Computed values

We ran hybrid DFT (HSE06) on the O–F complex (Oᵢ–Fᵢ) in diamond cubic Si (space group Fd3̄m) (charge 0, spin 1/2, about Cs symmetry, nucleus: Si with 4 Si at 2.31 to 2.36 Å, 2.31 Å from the atom with the most spin, mean of 2 alike) (remark: this charge is never the stable one; the isotropic part lacks core polarization) and found that its principal ²⁹Si hyperfine value (smallest in size) is -37.8 MHz, its principal ²⁹Si hyperfine value (middle in size) is -38.4 MHz and its principal ²⁹Si hyperfine value (largest in size) is -39.2 MHz.